[r²SCAN+U] triclinic CuTi(PO4)2 (space group P1, no. 1): number of electrons in occupied 2p states per O atom = 5.0, DOS-weighted average of E − E_VBM over occupied O 2p states = -3.57 eV
[r2SCAN] Ca2Mg6Zn (space group C2/m): lightness in the CIE L*a*b* color space = 90, CIELAB a* = 1, colour coordinate b* = 2, chroma C* = 3
[r2SCAN] tetragonal Ca2Zn4AlGe3 (space group P-4m2, no. 115): average volume per atom = 18.9 Å³ per atom
[r2SCAN] K2CdPu3O12 (space group P2/c): net spin magnetisation including spin-orbit coupling = 3.82 μB per formula unit
[r2SCAN] rhombohedral Li4SmDy3S8 (space group R-3m, no. 166): me* = 0.51 m_0
[r²SCAN+rVV10] monoclinic Ba3SbAs (space group P2_1/c, no. 14): enthalpy of formation = -1.30 eV/atom
[r²SCAN+rVV10] hexagonal La10Bi3Sb3 (space group P-62m, no. 189): magnitude of the Sb quadrupole coupling constant = 74.6 MHz, highest Sb NQR frequency = 20.2 MHz
[r2SCAN] tetragonal Cu2ZnSnS4 (space group P-42c, no. 112): average Bader volume of Cu = 13.9 Å3, average Bader volume of Zn = 13.2 Å3, average Bader volume of Sn = 18.6 Å3, average Bader volume of S = 24.8 Å3